Computed values

Calculations on B-site Mn in cubic BN in F-43m (charge 0, spin 2, about D2d symmetry, nucleus: B with 4 N at 1.56 Å, 3.62 Å from the atom with the most spin, mean of 6 alike) with DD-PBE0 on HSE06 geometries (remark: the ground state is unsure) yield an a_iso(¹¹B) of 0.02 MHz, a ¹¹B anisotropic hyperfine constant b (A∥ = a + 2b) of 0.55 MHz, an e²qQ/h for ¹¹B of -0.04 MHz and a net spin within the atom's Voronoi cell of 0.000 electrons.
With r2SCAN+rVV10, we obtain for a gain peak (mostly the antisymmetric C-H stretch of CH3 bonded to C) in the infrared difference spectrum (after less before, reacting groups only, field normal to the surface, 20 cm-1 line width) of the step Si-H* + Ru(EtCp)(dmpd) → Si-Ru(EtCp)* + Hdmpd (dmpd = 2,4-dimethylpentadienyl) on H-terminated Si(100)-(2×1) (one H per dimer atom) (1.2 nm² surface cell) (remark: the product may have lower forms) a harmonic vibrational frequency of 3087 cm^-1.
With HSE06, we obtain for a H interstitial defect in ZnTe (total spin moment of 1 μB in the 0 charge state and 0 μB in the -1 charge state) (remark: one charge is never the lowest (negative U)) a (0/-1) defect level above the top of the valence band of 0.68 eV and a (0/-1) defect level below the bottom of the conduction band of 1.56 eV.
Calculations on the cleavage of the Hf–O bond by H2O2 (O–O bond retained) in water for the HfF3-OHf(OH)3 cluster model of HfO2 (microsolvated by 3 additional H2O, etchant at 1 M, associative route (new group binds the metal first), not the lowest identified) with ωB97M-V/C-PCM//B3LYP-D4 (remark: this method missed its lab check; the metal has fewer neighbors than in many solids, so may react far more easily than its film; the metal may hold too few waters; ωB97M-V's barriers on metals are below measured ones; forms with a further bridge, which can be much lower, were left out) yield a ΔG‡(25 °C, largest rise from reactants or any earlier minimum) of 64.4 kJ mol⁻¹.
Calculations on La-site Fe in A-La2O3 (total spin moment of 7 μB in the +2 charge state and 6 μB in the +1 charge state) with DD-r2SCAN (remark: such values missed their lab check) yield a relaxation energy in charge state +2, from the equilibrium geometry of charge state +1 of 1.08 eV and a relaxation energy in charge state +1, from the equilibrium geometry of charge state +2 of 1.33 eV.
Calculations on the band of the O-H stretch of weakly hydrogen-bonded OH bonded to Si (the higher in wavenumber of 2 such; 3 modes per cell) at the reacting site before the step O-H* + SiMe3Cl → O-SiMe2Cl* + CH4 on hydroxylated (101) face of α-cristobalite SiO2 with 4.9 OH nm⁻² present as single silanols (1.6 nm² surface cell) with r2SCAN+rVV10 (remark: such values missed their lab check in r2SCAN+rVV10; rough for a hydrogen-bonded group) yield a band position with Morse anharmonic correction of 3582 cm^-1.
Calculations on cubic Pd in Fm-3m (under [111] uniaxial tensile stress) with r2SCAN (remark: a lower, probably false magnetic state was set aside) yield a relative change in volume ΔV/V0 under 1% tensile strain of 0.3 %, a relative change in volume ΔV/V0 under 2.5% tensile strain of 0.8 %, a relative change in volume ΔV/V0 under 5% tensile strain of 1.9 % and a relative change in volume ΔV/V0 under 7.5% tensile strain of 3.2 %.
With HISS, we obtain for V_O defect in amorphous In-Si oxide, In/Si = 5/1 (remark: a learned potential made the glass; leaves out levels buried in the valence band; some of its traps are shallow in r2SCAN, and may ionise in a larger cell) a standard deviation across sites of the occupied Kohn–Sham defect state energy, in the 0 charge state of 0.61 eV.
With ωB97X-D3(BJ), we obtain for RhCp(CO)2 + CH3SH → Rh(CH3S)(CO)2 + CpH (gas phase) a Rh–C bond distance (reacting bond, first reactant) of 2.23 Å, a Rh-C Mayer BO (reacting bond, reactant 1) of 1.68, a q(Rh) (Hirshfeld, reactant 1) of 0.21 e, a length of the reacting H–S bond in the second reactant of 1.34 Å and a H-S Mayer BO (reacting bond, reactant 2) of 0.98.
With HSE06, we obtain for an undercoordinated C atom substituting for Si in the topmost layer and bonded only to three C near the boundary between SiO2 and the polar faces of 4H-SiC (model 4) (0.9 Å into the 4H-SiC from interface 1, the Si face, (0001), of 4H-SiC against SiO2, total charge -1, reaction: C-H → bare C + H in a nearby bond) (remark: one path at one site in one model; the bonds that change differ from those named; the products have a lower arrangement; this method missed its lab check) an energy of the final state relative to the neutral passivated site alone and an electron at the conduction edge of 4H-SiC of 3.71 eV.
With HSE06//r2SCAN+rVV10, we obtain for the reaction O(surface) + H2S(g) → S(surface) + H2O(g) on initially bare tetragonal SrTiO3(001), TiO2-ended, after replacing 14.9 O per nm² by S (1.21 nm² supercell) (remark: not checked against measurements; a rebuilt layer, which a real surface needn't reach) a mean differential reaction energy over the range from zero to this coverage of 0.11 eV and a mean ΔE_rxn from 9.9 nm⁻² up to this coverage of 0.31 eV.
With DD-PBE0 on HSE06 geometries, we obtain for a pair made of O-site N and O-site N in monoclinic ZrO2 (charge -1, spin 1/2, on the O site with 4 Zr at a mean 2.21 Å and the O site with 4 Zr at a mean 2.21 Å, about Ci symmetry, nucleus: Zr with 5 O at 2.07 to 2.30 Å and 2 N at 2.12 to 2.26 Å, 2.12 Å from the atom with the most spin, mean of 2 alike) (remark: this charge is never the stable one; the sign means little, as η is near 1) a quadrupole interaction constant eQV_zz/h for zirconium-91 of 31.0 MHz.
With r2SCAN+rVV10, we obtain for the reaction SiH2Cl* → SiH2* + Cl* (decomposition of an adsorbed fragment; the group's Cl moves to a surface Ge atom that is three or more bonds from its site, and its Si atom bonds to a surface Ge atom that is two bonds from its site) at the two atoms of one dimer (Ge-SiH2Cl and Sn-Cl) on otherwise clean germanium (001)-(2×1) surface (2.56 nm² supercell) (remark: not checked against measurements; a state with two lone dangling bonds may have a lower, spin-polarized form; other bonds change too; the reference surface relaxed to a lower form) a reaction energy, E(products) − E(reactants) of 0.56 eV.
With PBEsol ΔSCF on HSE06 geometries, we obtain for an O atom (bonded to 2 Si at 1.62 to 1.66 Å with an angle of 136°; 3.8 Å from the defect's centre; 0.2 Å into the amorphous SiO2 from the interface) at interstitial H (charge -1; 1.3 Å into the amorphous SiO2 from the interface) in a stack of SiO2-on-silicon system with (110) substrate orientation (remark: atoms' shifts narrowly missed their lab check; one small model of the interface) a core-level shift (CLS) of O 1s from its mean binding energy inside the pristine (defect-free) amorphous SiO2 of -1.29 eV, an initial-state part of ΔEB(O 1s) w.r.t. the mean EB of interior sites in amorphous SiO2 with the defect absent of -0.19 eV and an O 1s final-state shift, referenced to the mean peak position in the interior of the pristine amorphous SiO2 of -1.10 eV.
With r2SCAN, we obtain for the O atom (of those within 4 Å) whose 1s level changes most at an O vacancy holding one H (charge +1) in amorphous indium-zinc oxide (1:2 In:Zn) (remark: such values missed their lab check; a learned potential made the glass; some sites include a lasting rearrangement of the glass) an unsigned ¹⁷O QCC (C_Q), avg. of 21 sites of 3.08 MHz, a ¹⁷O C_Q magnitude (min of 21 sites) of 1.20 MHz, a maximum magnitude of the ¹⁷O quadrupolar coupling constant C_Q over 21 sites of 5.63 MHz, a ¹⁷O NQCC (C_Q) magnitude scatter (1σ, N = 21 sites) of 1.43 MHz, a mean absolute ¹⁷O NQCC (C_Q) for the 4 sites with a first coordination shell of 2 In and 1 Zn of 4.91 MHz and a mean absolute ¹⁷O NQCC (C_Q) for the 7 sites with a first coordination shell of 2 In and 2 Zn of 2.16 MHz.
With HSE06 ΔSCF on r2SCAN+rVV10 geometries, we obtain for a Br atom (bonded to Hf; one of 4 alike) of intact adsorbed HfBr4 on a-Si2N2O carrying 1.7 NH2, 3.4 OH and 3.4 NH groups per square nanometre (adsorbate coverage of 0.85 per nm²) (remark: its lab check passed, but had no case like this; one small patch, and a learned potential made the glass; the surface is metastable, as it has a lower form) a BE(Br 3d5/2) relative to E_vac of the surface prior to adsorption (single-line experimental calibration) of 73.90 eV.
Calculations on a (V_O + 2H) defect near the interface of SiO2 with the GaN(1-100) substrate (within non-crystalline SiO2, 0.7 Å from interface no. 1) with HISS (remark: one site in one model; the passivant doesn't stay bonded at the defect; includes a wider rearrangement of the stack; the same calculation in HSE06 missed its lab check) yield a defect transition level (+4/+2) above EV of GaN of 0.25 eV.
Calculations on the reaction Hf(CH3)* + F* + Al(CH3)3(g) → Hf(CH3)2* + AlF(CH3)2(g) at a top Hf atom (originally bonded to 6 F) on HfF4(-111) (1.78 nm² cell) with rev-vdW-DF2//r2SCAN+rVV10 (remark: not checked against measurements) yield a ΔE_rxn for the ligand-uptake step of 0.32 eV.
With ωB97M-V/SMD//B3LYP-D4, we obtain for the Sn-O cleavage reaction in the wet etch of Sn silicate by aqueous HF2⁻ (model cluster SnF3-OSi(OH)3) (microsolvated by 3 extra waters, 1 mol/L etchant, metal binds the entering ligand first) (remark: this method missed its lab check; includes the metal's uptake of water; the metal may hold too few waters; forms with a further bridge, which can be much lower, were left out) a relative Gibbs energy of the pre-reactive complex (25 °C, separated reactants as zero) of -138.5 kJ mol⁻¹, a ΔG of TS1 for Sn-F bond formation at 25 °C with respect to the separate reactants of -89.2 kJ mol⁻¹, a ΔG of the first intermediate (bond unbroken, new non-aqua ligand on the metal) vs. separated reactants at 25 °C of -151.8 kJ mol⁻¹, a Gibbs energy change from the separated reactants to transition state 2 (formation of the Sn–F bond accompanied by hydrogen transfer) at 25 °C of -99.7 kJ mol⁻¹, a ΔG of the second intermediate vs. separated reactants (bond intact, new ligand other than H2O on the metal, 25 °C) of -161.8 kJ mol⁻¹ and a free energy of the third transition state (2 hydrogen transfers) relative to the isolated reactants at 25 °C of -161.2 kJ mol⁻¹.
Calculations on the mean spectrum of 8 random O atoms in amorphous In-Ga-Zn oxide (In:Ga:Zn = 2:1:1) (defect-free, quenched sample 7, 1 eV broadening, energy scale calibrated to ZnO's measured peak) with r2SCAN with half a core hole (remark: such values missed their lab check; a learned potential made the glass) yield an oxygen K-edge XAS onset (0.25 Mb cross-section threshold) of 531.76 eV, an O K-edge XAS centroid (528–548 eV) of 538.69 eV and an energy position E_max of the only O K-edge XAS maximum of 538.1 eV.
With ωB97X-D3(BJ), we obtain for the TS for the homogeneous vapor-phase exchange of ligands that converts SiH2I2 and BBr3 into SiHBrI2 and BHBr2 (via the spin-singlet route) a B-H distance (forming bond) of 1.29 Å and a Mayer bond index for the forming B-H bond of 0.48.
Calculations on a pair made of Al-site Hf and Al-site Hf in α-Al2O3 (defect charge -1, electron spin 1/2, point symmetry close to Ci) with HSE06 yield a summed spin population Σρ(Al) of 0.04 electrons, a summed spin population Σρ(Hf) of 0.63 electrons and a summed spin population Σρ(O) of 0.33 electrons.
With r2SCAN, we obtain for a Se vacancy in ZnSe (most stable configuration of each charge state) (remark: not checked against measurements) a defect relaxation volume for q = 0 of -25.0 Å^3, a dE_f/dε for biaxial strain in the (001) plane, tension positive, q = 0 of 84 meV/%, a strain derivative of the defect formation energy for uniaxial stress along [110] (tensile strain positive), charge state 0, minimum over defect orientations of 16 meV/% and a strain derivative of the defect formation energy for uniaxial stress along [110] (tensile strain positive), charge state 0, maximum over defect orientations of 69 meV/%.
With HSE06, we obtain for interstitial Ga near the a-HfO2/a-In3GaZn2O8 interface (3.5 Å into the amorphous HfO2 from interface 1, bonded to 5 O at charge +3, bonded to 1 Hf + 3 O at charge +1) (remark: one site in one model) a M_tot (spin) for charge state +3 of 0.00 Bohr magnetons, a closest-neighbor bond length of the Ga atom, to O, charge state +3 of 1.886 Å and a partial charge of the gallium atom from intrinsic atomic orbitals, charge state +3 of 0.99 e.
Calculations on a C atom (in C6H18N3Zr; bonded to 3 H and N; one of 6 alike) of the adsorbed product of the step O-H* + Zr(NMe2)4 → O-Zr(NMe2)3* + HNMe2 on amorphous Ta2O5 with 4.7 OH per nm² (coverage 0.79 per nm²) with r2SCAN ΔSCF on r2SCAN+rVV10 geometries (remark: not checked against measurements; one small patch, and a learned potential made the glass; the surface is metastable, as it has a lower form; the product may have lower forms) yield a C 1s XPS binding-energy shift referenced to the 8-atom mean for C bonded to 3 H and N in gaseous Zr[N(CH3)2]4 of -0.72 eV, an initial-state part of the C 1s shift (relative to C bonded to 3 H and N in gaseous Zr(NMe2)4, a mean over 8 such atoms) of 0.35 eV and a final-state contribution to the C 1s core-level binding-energy shift relative to C bonded to 3 H and N in gas-phase Zr(NMe2)4, averaged over 8 such atoms of -1.07 eV.
Calculations on a short-circuited IrO2(100)/Hf0.5Zr0.5O2(001)/IrO2(100) capacitor with a polar Pca2_1 film and O-terminated electrodes (8 cation planes thick, ordered alloy, rutile IrO2 strained to fit the film, abrupt single-domain model, polarization counted from cubic fluorite, with 1/2 O removed for each outermost cation at its top interface, at the top electrode) with TASK on r2SCAN+rVV10 geometries (remark: the same calculation in r2SCAN+rVV10 missed its lab check; an electrode reconstructed; includes any change in the interface's bonding) yield a change in electron Schottky barrier height on polarization reversal (P away from minus toward the electrode) of 0.66 eV.
Calculations on the etch step (*N)2(*NH)Si(OH) + HF(g) + NH3(g) → (*N)2SiF(OH)···*NH2 + NH3(g) (HF adding across the Si-N back bond (to *NH), with NH3 as the proton's relay) on β-Si3N4(0001) with OH and NH coverages of 6.0 and 6.0 nm⁻² (cell area 1.50 nm²) with RPBE//r2SCAN+rVV10 (remark: not checked against measurements; the surface is metastable, as it has a lower form) yield a ΔE (separated reactants → separated products) of 0.93 eV, a reaction energy from separated reactants to adsorbed products of 0.52 eV and an energy required to desorb the volatile reaction product of 0.40 eV.
With transition-state theory on PBE0-D3(BJ), we obtain for the gas-phase reaction Ir(iPr-amd)3 + H2O → Ir(OH)(iPr-amd)2 + HiPr-amd (iPr-amd: N,N'-diisopropylacetamidinato) (remark: not checked against measurements; the saddle lies below the separated products; the barrier from the reactants' complex may be much higher) a log10 of the reaction frequency per molecule (s⁻¹) in 100 Pa of co-reactant at 200 °C of -7.0, a log10 of the reaction frequency per molecule (s⁻¹) in 100 Pa of co-reactant at 300 °C of -5.3 and a log10 of the reaction frequency per molecule (s⁻¹) in 100 Pa of co-reactant at 400 °C of -4.0.
With optB88-vdW//rev-vdW-DF2, we obtain for SiH3SiH2 adsorbed on Br-precovered (6.5 nm⁻²) Si-terminated NbSi2(10-12) (supercell area of 1.53 nm²) (remark: the same calculation in rev-vdW-DF2 missed its lab check on clean surfaces; the surface itself rearranges; the layer rearranges into a higher form than its reference, and a lower one may exist; an adsorbed state may be short-lived) a formation energy (reference species: SiH4(g), H2(g)) of -0.33 eV.
Calculations on an ordered monolayer of the sulfonic acid C6H6O3S (R-SO3H → RSO3* + H*, R = phenyl, H* on a surface anion) on bare GaN(10-10) surface (2-molecule cell, 2.43 molecules/nm²) with rev-vdW-DF2 (remark: not checked against measurements) yield a monolayer formation energy per molecule from the uncoated substrate and the vapor (negative values favorable) of -3.98 eV and a SAM formation energy per area vs the unfunctionalized surface and gas-phase precursor (favorable when negative) of -9.7 eV/nm².
Calculations on the gas-phase oxygen transfer Cu(hfac) + N2O → CuO(hfac) + N2 (hfac: hexafluoroacetylacetonate) with ωB97M-V//ωB97X-D3(BJ) (remark: this method missed its lab check on activation energies; DFT didn't confirm the whole path; a far lower saddle may exist) yield a H(TS) − H(separated reactants) at 298 K for triplet step 2 of 2 of 105.5 kJ mol⁻¹.
With PBEsol, we obtain for a K interstitial defect in GaAs (ground-state configuration along the migration path) (remark: the same calculation in r2SCAN missed its lab check) a diagonal component of the isotropic elastic dipole tensor, P11 = P22 = P33 (charge state +1, EF at VBM, positive for lattice expansion) of 12.9 eV.